Computed values

rhombohedral Cu3NbTe3S in R3m
functional: r2SCAN
mass per unit volume: 5.79 g cm⁻³
E_hull (compound itself excluded from the hull): 9 meV/atom
cohesive energy Ec: 3.93 eV atom⁻¹

monoclinic Mg5Pd2In4 in P21/c
functional: r2SCAN
mass per unit volume: 5.75 g cm⁻³
E_hull (compound itself excluded from the hull): 7 meV/atom
cohesive energy Ec: 2.77 eV atom⁻¹
total DOS at the Fermi energy: 0.34 per eV per atom

Zr4FeN2 in Cmcm
functional: r2SCAN
mass per unit volume: 7.03 g cm⁻³
E_hull (compound itself excluded from the hull): 46 meV/atom
cohesive energy Ec: 6.45 eV atom⁻¹
total DOS at the Fermi energy: 0.41 per eV per atom

triclinic V2Si2O7 in P-1
functional: r²SCAN+U
mass per unit volume: 3.77 g cm⁻³
E_hull (compound itself excluded from the hull): 44 meV/atom

trigonal Hf2TiC3 in P-3m1
functional: r2SCAN
mass per unit volume: 10.38 g cm⁻³
E_hull (compound itself excluded from the hull): 39 meV/atom
total DOS at the Fermi energy: 0.12 per eV per atom

LaRuSi3 in I4mm
functional: r2SCAN
mass per unit volume: 5.94 g cm⁻³
E_hull (compound itself excluded from the hull): 4 meV/atom
cohesive energy Ec: 5.58 eV atom⁻¹
total DOS at the Fermi energy: 0.37 per eV per atom

Ti5Ru3 in P4/mmm
functional: r2SCAN
mass per unit volume: 7.53 g cm⁻³
E_hull (compound itself excluded from the hull): 8 meV/atom
cohesive energy Ec: 5.93 eV atom⁻¹
total DOS at the Fermi energy: 0.65 per eV per atom

monoclinic KVO2(SO4) in P21/c
functional: r²SCAN+U
mass per unit volume: 2.52 g cm⁻³
E_hull (compound itself excluded from the hull): 56 meV/atom